DFT results

rev-vdW-DF2 run on amorphous SiO2 with 4.1 OH per nm², band of the O-H stretch of weakly hydrogen-bonded OH bonded to Si (one mode per cell) at the reacting site before the step O-H* + O-HfI3* → (O)2HfI2* + HI (earlier: HfI4 binds at O-H and loses I as HI), 1.5 nm² cell (remark: one small patch, and a learned potential made the glass) finished: avg. bond length (stretching bonds) = 0.982 Å